DFT results

Co4Ni3Cu5 (space group Pmm2) by PET-OMat-S (machine-learned potential) -> bulk modulus 177 GPa
ordered IrIn1.25Ga0.75 (space group P-43m, no. 215), Ge atom occupying a Ga lattice site (Ge(Ga)), 1 out of 6 by DFT (PBEsol) -> density of states within about 0.4 eV of the Fermi level 0.459 states/eV per atom
gallium aluminum phosphide Ga5AlP6 (space group Pm, no. 6) by GFN1-xTB (tight binding) -> volume 22 Å³/atom
ordered Rb2Se0.5S0.5 (space group P4/mmm, no. 123) by DFT (PBE) -> density 2.967 g/cm³, mean distance to the nearest neighbour 3.433 Å, mean distance from Se to its 8 nearest neighbours 3.483 Å, mean distance from S to its 8 nearest neighbours 3.422 Å
zinc-blende CdO, neutral O vacancy defect (Vac(O)), cell size N_atoms = 32 by DFT (r2SCAN) -> mean outward shift of the defect site's first shell of neighbours -0.245 Å, largest shift of a host atom 0.245 Å
WC-type NbN, Sn atom occupying a Nb lattice site (Sn(Nb)), +0.75% equibiaxial strain parallel to (0001), Sn doping level 5.56% by DFT (PBEsol) -> lattice constant a 2.956 Å, lattice constant c 2.871 Å, mean distance from the doped site to its 6 nearest neighbours 2.366 Å, change in volume per atom 0.813 %
hafnium tantalum carbide HfTa4C5 (space group C2/m, no. 12), P atom occupying a C lattice site (P(C)) (next to 6 Ta), 1 out of 15 by DFT (PBE) -> density of states within about 0.4 eV of the Fermi level 0.291 states/eV per atom
SiO2 (space group Fddd, no. 70), neutral Si vacancy defect (Vac(Si)), cell size N_atoms = 36 by r2SCAN+D3(BJ) -> net spin moment of the cell 4 μB, largest spin moment on one atom 0.863 μB
Ga2AsBr (space group Pmn2_1, no. 31) by MACE-MPA-0 (machine-learned potential) (remark: doubtful: it relaxed to a cell whose proportions differ from the given one's by over 8%) -> formation energy -0.3 eV/atom
rhodium germanide RhGe (space group Pnma, no. 62), (100)-oriented surface, 11.4 Å thick film by DFT (PBE) -> surface energy 1.9 J/m2
Ga2AlP2As (space group P3m1, no. 156) by DFT (PBEsol) (remark: without LO-TO splitting) -> highest zone-center phonon frequency 425 cm-1
bcc Fe(001) slab, 12.5 Å thick film by DFT (PBEsol) -> surface energy 3.1 J/m2; vs measured: Fe (Im-3m): mean surface energy = 1.95 J/m²